According to HSE, InAlSe3 [Cmc2_1] has a high-frequency dielectric constant ε_∞ of 6.54, a refraction index of 2.56, a linear birefringence of 0.282, a reflectivity below the band gap of 0.192 and an electronic part of the polarisability (α_el) of 19.9 Å³ per formula unit.

According to r2SCAN+U and HSE06, CsFePO4·6H2O [Imm2] (remark: has imaginary modes) has a high-frequency dielectric constant ε_∞ of 2.27, a refraction index of 1.51, a linear birefringence of 0.003, a reflectivity below the band gap of 0.041, an electronic part of the polarisability (α_el) of 18.0 Å³ per formula unit and a maximum polar-mode LO frequency ω_LO of 3339 cm⁻¹.

At the r2SCAN and HSE06 level, SrCrTeO6 [P-31c] shows a high-frequency dielectric constant ε_∞ of 3.74, a phonon contribution to the static permittivity of 7.21, a refraction index of 1.93, a linear birefringence of 0.310, a reflectivity below the band gap of 0.101 and an electronic part of the polarisability (α_el) of 14.0 Å³ per formula unit.

According to HSE, MnVF5·2H2O [Imma] has a high-frequency dielectric constant ε_∞ of 2.21, a refraction index of 1.49, a linear birefringence of 0.010, a reflectivity below the band gap of 0.038 and an electronic part of the polarisability (α_el) of 9.42 Å³ per formula unit.